Q: What does r²SCAN ΔSCF on r²SCAN+rVV10 geometries give for a C atom (in a molecule with no bond to the surface; bonded to 2 F and C; one of 2 alike) of intact adsorbed hexafluorobutadiene on SiO₂ (amorphous, 4.1 surface OH per nm²) (coverage 0.69 per nm²) (remark: not checked against measurements; one small patch, and a learned potential made the glass; the surface is metastable, as it has a lower form)?
A: The core-level C 1s binding-energy shift (relative to C bonded to 2 F and C in gaseous C4F6) is -0.63 eV, the initial-state part of the C 1s shift (relative to C bonded to 2 F and C in gaseous C4F6) is 0.13 eV and the final-state (screening) part of the C 1s shift (relative to C bonded to 2 F and C in gaseous C4F6) is -0.76 eV.

Task: estimate the r²SCAN ΔSCF on r²SCAN+rVV10 geometries result for a C atom (in C2H5O; bonded to 2 H, O and C) of reacted EtOH (split into C2H5O (on Si) and H (on N)) on clean (0001) surface of β-Si₃N₄ (coverage 0.67 per nm²) (remark: not checked against measurements; the surface is metastable, as it has a lower form; other products may be lower).
Answer: core-level C 1s binding-energy shift (relative to C bonded to 2 H, O and C in gaseous EtOH) -1.03 eV, initial-state part of the C 1s shift (relative to C bonded to 2 H, O and C in gaseous EtOH) 0.31 eV and final-state (screening) part of the C 1s shift (relative to C bonded to 2 H, O and C in gaseous EtOH) -1.34 eV

Task: estimate the PBEsol ΔSCF on r²SCAN+rVV10 geometries result for a C atom (in C2H6N; bonded to 3 H and N; one of 2 alike) of the adsorbed product of the step SiMe3(NMe2) → SiMe3* + NMe2* on clean (100) surface of TiN (coverage 0.86 per nm²) (remark: not checked against measurements; the product may have lower forms; the hole is probably overscreened in this small cell).
Answer: core-level C 1s binding-energy shift (relative to C bonded to 3 H and N in gaseous SiMe3(NMe2), after adding the adsorbate-free surface's work function) -2.15 eV

Q: What does r²SCAN ΔSCF on r²SCAN+rVV10 geometries give for a C atom (in C3H7Cl2Si; bonded to 3 H and C) of the adsorbed product of the step O-H* + Si(nPr)Cl3 → O-Si(nPr)Cl2* + HCl on (-111)-oriented monoclinic HfO₂ after surface hydroxylation (2.3 × 10¹⁴ terminal and 2.3 × 10¹⁴ bridging OH groups/cm²) (coverage 0.76 per nm²) (remark: not checked against measurements; the product may have lower forms)?
A: The core-level C 1s binding-energy shift (relative to C bonded to 3 H and C in gaseous Si(nPr)Cl3) is -1.34 eV, the initial-state part of the C 1s shift (relative to C bonded to 3 H and C in gaseous Si(nPr)Cl3) is -0.60 eV and the final-state (screening) part of the C 1s shift (relative to C bonded to 3 H and C in gaseous Si(nPr)Cl3) is -0.74 eV.

Task: estimate the PBEsol ΔSCF on r²SCAN+rVV10 geometries result for a C atom (in C12H13Ru; bonded to H, 2 C and Ru; C-C 1.44 to 1.52 Å, C-Ru 2.19 Å) of reacted (benzene)(1,3-cyclohexadiene)ruthenium (split into C12H13Ru (on Ru) and H (on Ru)) on bare Ru(0001) surface (coverage 0.99 per nm²) (remark: not checked against measurements; other products may be lower).
Answer: core-level C 1s binding-energy shift (relative to C bonded to H, 2 C and Ru in gaseous Ru(C6H6)(chd), 1.43, 1.52 and 2.16 Å from its heavy neighbours, after adding the adsorbate-free surface's work function) -0.26 eV

Q: What does HSE06 ΔSCF on r²SCAN+rVV10 geometries give for a C atom (in C3H9Si; bonded to 3 H and Si; one of 3 alike) of the adsorbed product of the step Si-H* + SiMe3(NMe2) → Si-SiMe3* + HNMe2 on Si(110), with one H on each top Si atom (coverage 0.80 per nm²) (remark: not checked against measurements; the product may have lower forms)?
A: The core-level C 1s binding-energy shift (relative to C bonded to 3 H and Si in gaseous SiMe3(NMe2)) is -1.02 eV.

Task: estimate the PBEsol ΔSCF on r²SCAN+rVV10 geometries result for a C atom (bonded to 3 H and N; one of 2 alike) of intact adsorbed HNMe2 on bare amorphous InGaZnO4 (coverage 0.86 per nm²) (remark: not checked against measurements; one small patch, and a learned potential made the glass).
Answer: core-level C 1s binding-energy shift (relative to C bonded to 3 H and N in gaseous HNMe2) 0.50 eV

Task: estimate the HSE06 ΔSCF on r²SCAN+rVV10 geometries result for a C atom (bonded to 3 H and C) of intact adsorbed BuOH on amorphous Al2O3 with 7.2 OH per nm² (coverage 0.90 per nm²) (remark: not checked against measurements; one small patch, and a learned potential made the glass; the surface is metastable, as it has a lower form).
Answer: core-level C 1s binding-energy shift (relative to C bonded to 3 H and C in gaseous BuOH) -0.30 eV